Calculated properties

When the (001) surface of Cs2Po5 [C2/m] (10.6 Å film) is calculated with vdW-DF-C09, the ionisation energy is 3.01 eV. When K2MnCl6 [Fm-3m] is calculated with DFT-PBEsol, the me* is 0.76 mₑ. When the (001) surface plane of Bi2O2S [Pnnm] (7.6 Å thick layer) is calculated with vdW-DF3-opt1, the ionisation energy is 5.18 eV. When InAlGaBP4 [Pm] is calculated with DFT (r2SCAN), the Voigt–Reuss–Hill shear modulus is 52.65 GPa, the Young's modulus (Voigt–Reuss–Hill average) is 131.7 GPa, the formation energy referenced to the Amm2 phases of InAl2BP4 and InGa2BP4 is 0.303 meV per atom, the Poisson's ratio (Hill) is 0.251, the theoretical Vickers hardness (Hv, empirical model) is 7.949 GPa and the isotropic aggregate VP is 6.532 km/s. When TaMo3Se8 [Pm] is calculated with DFT (r2SCAN) (remark: doubtful: it includes the strain energy of another functional's geometry), the formation energy per atom is -0.78 eV atom⁻¹. We ran DFT-PBEsol on the (110) surface of Sc2HfCu [P4/mmm] (4.4 Å film) and found that its specific surface energy is 1.33 J/m². We ran DFT (r2SCAN) on the neutral Pt vacancy (V_Pt) (site 1 of 3) in Pt5Pd3 [R-3m] (supercell size: 32 atoms) and found that its average nearest-neighbor outward relaxation at the defect site is -0.058 Å and its greatest distance moved by any host atom is 0.064 Å. When the (010) surface of Ca5ZnO6 [C2/m] (10.0 Å film) is calculated with hybrid DFT (HSE06), the calculated bandgap is 3.15 eV.